Simulation summary

When A15 Zr3Sn(100) (space group Pm-3n, No. 223) (half a layer of Zr termination above Zr2Sn) is calculated with r²SCAN, the surface energy is 1.6 J/m². We ran r²SCAN on Ba2CaC6O6N6(01-12) (space group R-3, No. 148) (O (out of BaO) termination above Ba (out of BaO) and C) and found that its surface energy is 0.7 J/m². When the (110) surface of Ag2HgI4 (space group I-4) (ending in half a plane of AgI2 over I) is calculated with r2SCAN+rVV10, the surface energy is 0.2 J/m². We ran r2SCAN+U+rVV10 on chromium pentafluoride(010) (space group Pbcm, No. 57) (half a layer of F termination above F) and found that its surface energy is 0.2 J/m². When CsSb(PO4)2(10-10) (space group P-3, No. 147) (O (out of PO2) termination above PO (out of PO2) and O) is calculated with r²SCAN, the surface energy is 0.6 J/m². When the (01-12) surface of Ca2Zr7O16 (space group R-3) (ending in O over O, O, Zr and Ca) is calculated with r²SCAN, the surface energy is 1.6 J/m². When the (010) surface of La3GaO6 (space group Cmc21) (ending in 2 O over O) is calculated with r²SCAN, the surface energy is 1.3 J/m². We ran r²SCAN on uranyl iodate(010) (space group P2_1/c, No. 14) (O termination above I) and found that its surface energy is 0.3 J/m².